DFT results

C14H24Cu2O18 [P-1]
functional: r2SCAN+rVV10
single-crystal elastic constant C11: 35.9 GPa
single-crystal elastic constant C12: 12.4 GPa
single-crystal elastic constant C13: 10.6 GPa
single-crystal elastic constant C22: 34.3 GPa
single-crystal elastic constant C23: 17.4 GPa
single-crystal elastic constant C33: 68.3 GPa

S1 Se1 Zr1 [Pmn2_1]
functional: r2SCAN+rVV10
single-crystal elastic constant C11: 125 GPa
single-crystal elastic constant C12: 26.9 GPa
single-crystal elastic constant C13: 9.3 GPa
single-crystal elastic constant C22: 125 GPa
single-crystal elastic constant C23: 9.1 GPa
single-crystal elastic constant C33: 33.7 GPa

Fe1 Sc1 Zr2 [Immm]
functional: r²SCAN
single-crystal elastic constant C11: 173 GPa
single-crystal elastic constant C12: 47.4 GPa
single-crystal elastic constant C13: 60.7 GPa
single-crystal elastic constant C22: 162 GPa
single-crystal elastic constant C23: 50.8 GPa
single-crystal elastic constant C33: 156 GPa

C24H26N4 [P-1]
functional: r2SCAN+rVV10
single-crystal elastic constant C11: 15.4 GPa
single-crystal elastic constant C12: 8.0 GPa
single-crystal elastic constant C13: 8.3 GPa
single-crystal elastic constant C22: 35.2 GPa
single-crystal elastic constant C23: 7.4 GPa
single-crystal elastic constant C33: 18.2 GPa

Rb3SbS3 [P213]
functional: r2SCAN+rVV10
single-crystal elastic constant C11: 29.3 GPa
single-crystal elastic constant C12: 11.1 GPa
single-crystal elastic constant C44: 8.2 GPa

Ba2As2O7 [P-1]
functional: r²SCAN
single-crystal elastic constant C44: 16.2 GPa
single-crystal elastic constant C55: 19.4 GPa
single-crystal elastic constant C66: 13.1 GPa
single-crystal elastic constant C14: 8.9 GPa
single-crystal elastic constant C15: 7.9 GPa
single-crystal elastic constant C16: -0.7 GPa

Cr2 Ga1 O6 Sc1 [R3]
functional: r2SCAN+U
single-crystal elastic constant C15: -10.3 GPa

Ba1 O12 Sr3 Zr4 [Pm]
functional: r²SCAN
single-crystal elastic constant C46: 0.2 GPa

Zn3Ta14S24 [P1]
functional: r²SCAN
single-crystal elastic constant C11: 217 GPa
single-crystal elastic constant C12: 57.5 GPa
single-crystal elastic constant C13: 52.6 GPa
single-crystal elastic constant C22: 222 GPa
single-crystal elastic constant C23: 52.2 GPa
single-crystal elastic constant C33: 173 GPa

Ba3 In8 Mg3 [Immm]
functional: r²SCAN
single-crystal elastic constant C11: 77.4 GPa
single-crystal elastic constant C12: 31.5 GPa
single-crystal elastic constant C13: 17.6 GPa
single-crystal elastic constant C22: 57.9 GPa
single-crystal elastic constant C23: 24.0 GPa
single-crystal elastic constant C33: 65.0 GPa

Hf1 Sc3 Zr4 [Pmn2_1]
functional: r²SCAN
single-crystal elastic constant C44: 45.0 GPa
single-crystal elastic constant C55: 39.7 GPa
single-crystal elastic constant C66: 39.9 GPa

Ba3Ga2Si2 [Immm]
functional: r²SCAN
single-crystal elastic constant C44: 22.9 GPa
single-crystal elastic constant C55: 14.6 GPa
single-crystal elastic constant C66: 35.5 GPa